Computed values

Formula  Case  Theory  Remark  Binding energy E_b of the nickel 2p3/2 level with respect to the Fermi energy after calibration to one experimental line [eV]
NiSi(010) (clean surface, Pnma indexing, b = shortest axis)  surface Ni atom (bonded to 4 Si, and to 2 C of the adsorbate; 0.2 Å above the adsorbate-free surface's top heavy atom) beside intact adsorbed aniline, at a coverage of 0.89/nm²  RPBE ΔSCF on r²SCAN+rVV10 geometries  its lab check passed, but had no case like this; the thin slab distorts; the surface is metastable, as it has a lower form; its calibration, in a metal, may not carry over  853.13